[DFT (LDA)] Ge-doped wurtzite Al₀.₇₅Sc₀.₂₅N with Ge on 12.5% of cation sites and charge-compensating vacancies on 4.17% of cation sites, zero pressure, one Al₂₈Sc₁₂Ge₆N₄₈ SQS, single-domain state (remark: not checked against measurements): 33 component of the piezoelectric stress tensor e = 2.34 C m⁻², 31 component of the piezoelectric stress tensor e = -0.51 C m⁻², 15 component of the piezoelectric stress tensor e = -0.30 C m⁻², piezoelectric stress constant e31,f of a clamped thin film = -1.68 C m⁻²